{"compound": "PaB2", "space_group": "P6/mmm", "method": "r²SCAN", "ρ_calc [g cm⁻³]": 11.69, "signed distance to the hull of all other phases (positive above) [meV per atom]": -125, "E_coh [eV atom⁻¹]": 6.94, "Fermi-level density of states [per eV per atom]": 0.49}
{"compound": "Be2(BO3)(ClO2)", "space_group": "C2", "method": "r2SCAN+rVV10", "ρ_calc [g cm⁻³]": 2.46, "E_coh [eV atom⁻¹]": 5.32}
{"compound": "Y2RhIn", "space_group": "Fm-3m", "method": "r²SCAN", "ρ_calc [g cm⁻³]": 7.07, "E_coh [eV atom⁻¹]": 4.66, "Fermi-level density of states [per eV per atom]": 0.534}
{"compound": "KCuTe", "space_group": "P63/mmc", "method": "r2SCAN+rVV10", "ρ_calc [g cm⁻³]": 4.56, "signed distance to the hull of all other phases (positive above) [meV per atom]": 2, "E_coh [eV atom⁻¹]": 3.21}
{"compound": "Zr4Sb3", "space_group": "I-43d", "method": "r²SCAN", "ρ_calc [g cm⁻³]": 7.52, "signed distance to the hull of all other phases (positive above) [meV per atom]": 41, "E_coh [eV atom⁻¹]": 5.13, "Fermi-level density of states [per eV per atom]": 0.72}
{"compound": "SrMg6Cd2", "space_group": "P4/mmm", "method": "r²SCAN", "ρ_calc [g cm⁻³]": 3.37, "signed distance to the hull of all other phases (positive above) [meV per atom]": 14, "E_coh [eV atom⁻¹]": 1.71, "Fermi-level density of states [per eV per atom]": 0.45}
{"compound": "VSbO5", "space_group": "Cmcm", "method": "r²SCAN", "ρ_calc [g cm⁻³]": 3.72, "signed distance to the hull of all other phases (positive above) [meV per atom]": 21, "E_coh [eV atom⁻¹]": 5.02}
{"compound": "NF3", "space_group": "P63mc", "method": "rev-vdW-DF2", "ρ_calc [g cm⁻³]": 1.90, "signed distance to the hull of all other phases (positive above) [meV per atom]": -474}
{"compound": "Tl3In2Cl7", "space_group": "R3", "method": "optB86b-vdW", "ρ_calc [g cm⁻³]": 4.45, "signed distance to the hull of all other phases (positive above) [meV per atom]": 114}
{"compound": "Mo4ReP5", "space_group": "P-6m2", "method": "r²SCAN", "ρ_calc [g cm⁻³]": 8.39, "signed distance to the hull of all other phases (positive above) [meV per atom]": 37, "E_coh [eV atom⁻¹]": 5.29, "Fermi-level density of states [per eV per atom]": 0.35}
{"compound": "BeSnF4", "space_group": "C2/c", "method": "r2SCAN+rVV10", "ρ_calc [g cm⁻³]": 4.22, "signed distance to the hull of all other phases (positive above) [meV per atom]": 101, "E_coh [eV atom⁻¹]": 4.70}
{"compound": "La2Zn", "space_group": "I4/mmm", "method": "GGA-PBEsol", "ρ_calc [g cm⁻³]": 6.83, "Fermi-level density of states [per eV per atom]": 1.19}